First-principles data

At the r²SCAN+rVV10 level, the reaction N2H4 → NHNH2* + H* (dissociative adsorption) on O-precovered Mo(110) (0.5 ML, 3-fold hollows, 2×1 overlayer) (A = 1.12 nm² per surface cell) (remark: this method missed its lab check on barriers) shows an activation barrier (from the adsorbed state) of 0.64 eV, a transition-state energy (relative to the separated reactants) of -1.08 eV and a reverse barrier of 0.77 eV.